CaAlBO4 in #4 was studied in r2SCAN meta-GGA, where its net magnetization equals 0.00 μB per atom.